First-principles data

* (11-20) NaScS2 surface [R-3m], 5.6 Å thick film: SevenNet-l3i5 (machine-learned potential) γ_surf 0.82 J/m²
* (001) Ag5Se4 surface [I4/m], 8.6 Å thick film: hybrid DFT (HSE06) (remark: doubtful: it includes the strain energy of another functional's geometry) γ_surf 0.10 J/m²
* (010) NbV2C surface [Cmcm], 13.2 Å thick film: hybrid DFT (HSE06) (remark: doubtful: it includes the strain energy of another functional's geometry) γ_surf 3.20 J/m²
* (100) BaAu2ZnIn surface [I-4m2], 9.0 Å thick film: DFT-PBEsol γ_surf 0.78 J/m²